Compound; Space group; System; Theory; Result; measured
NbS2; P6_3/mmc; P63/mmc starting geometry; r2SCAN+D3(BJ); volume 19.1 Å³/atom; -
Pt4Se; P-421c; -; DFT-PBEsol; volume 15.8 Å³/atom; -
FeRh2Ge; I4/mmm; ↑↑ spin arrangement; MGGAC; net magnetic moment 1.04 μB/atom; FeRh2Ge (L21 type, tetragonally distorted, I4/mmm): saturation moment per atom = 0.547 μB (77 K, in 3 kOe field, may be unsaturated)
ordered InP0.375Sb0.625; C222; -; MS0; density of states within about 0.4 eV of the Fermi level 0.416 states/eV per atom; -